Task: estimate the B3LYP-D4/C-PCM result for the transition state in the aqueous cleavage of the Ge-Si bond of Ge(OH)-Si at a corner of a ten-atom cage cut from silicon and capped with H, as on a (111) face, with Si elsewhere (a cluster model of SiGe) by HF2⁻ (3 further explicit waters, etchant at 1 mol/L, direct path with no adduct; at this point: Ge-F forms, Ge-Si breaks and 2 H transfers).
Answer: d(Ge–Si) for the bond to the leaving group 4.085 Å, modulus of the imaginary frequency ωi 506 1/cm, germanium–fluorine separation along the forming bond 1.818 Å and entering group–reaction centre–leaving group angle 142 °

Q: What does B3LYP-D4/C-PCM give for the first transition state in the aqueous oxidation of the Ge-Si bond of Ge(SiH3)2(OH)-SiH3 (a cluster model of SiGe) by H2O2 with HF (3 further explicit waters, etchant at 1 mol/L, its parts already together, multistep oxidation; at this point: Si-F forms)?
A: The d(Ge–Si) for the bond to the leaving group is 2.392 Å and the modulus of the imaginary frequency ωi is 89 1/cm.

Q: What does B3LYP-D4/C-PCM give for the first intermediate in the aqueous oxidation of the Ge-Si bond of Ge(OH)3-SiH3 (a cluster model of SiGe) by H2O2 with HCl (3 further explicit waters, etchant at 1 mol/L, its parts already together, multistep oxidation; at this point: with the bond broken and nothing in its place)?
A: The d(Ge–Si) for the bond to the leaving group is 4.595 Å.

Q: What does B3LYP-D4/C-PCM give for the first transition state in the aqueous oxidation of the Ge-Si bond of Ge(OH)3-SiH3 (a cluster model of SiGe) by H2O2 with NH3 (3 further explicit waters, etchant at 1 mol/L, its parts already together, multistep oxidation; at this point: Si-O forms)?
A: The d(Ge–Si) for the bond to the leaving group is 2.389 Å and the modulus of the imaginary frequency ωi is 46 1/cm.

Q: What does B3LYP-D4/C-PCM give for the intermediate in the aqueous oxidation of the Ge-Si bond of GeH(SiH3)2-SiH3 (a cluster model of SiGe) by H2O2 with F⁻ (3 further explicit waters, etchant at 1 mol/L, its parts already together, multistep oxidation; at this point: with the bond whole)?
A: The d(Ge–Si) for the bond to the leaving group is 2.611 Å.

Task: estimate the B3LYP-D4/C-PCM result for the Ge-Si bond oxidation intermediate of GeH(OH)2-SiH3 (cluster model of SiGe) with ClO⁻ in aqueous solution (3 further explicit waters, etchant at 1 mol/L, multistep oxidation; at this point: with the bond whole).
Answer: d(Ge–Si) for the bond to the leaving group 2.562 Å

Task: estimate the B3LYP-D4/C-PCM result for the second saddle point along the reaction coordinate for Ge–Si cleavage by OH⁻ in water (SiGe modeled as a GeH2(SiH3)-SiH3 cluster) (2 further explicit waters, etchant at 1 mol/L, direct path with no adduct; at this point: H transfer).
Answer: d(Ge–Si) for the bond to the leaving group 4.119 Å and modulus of the imaginary frequency ωi 1242 1/cm

Task: estimate the B3LYP-D4/C-PCM result for the first intermediate in the aqueous cleavage of the Ge-Si bond of Ge(OH)2-Si on an edge of a ten-atom cage cut from silicon and capped with H, as on a (100) face, with Si elsewhere (a cluster model of SiGe) by F⁻ (3 further explicit waters, etchant at 1 mol/L, associative path; at this point: adduct).
Answer: d(Ge–Si) for the bond to the leaving group 2.398 Å, Ge–F distance to the incoming group 2.141 Å and ∠(new bond, bond to LG) 87 °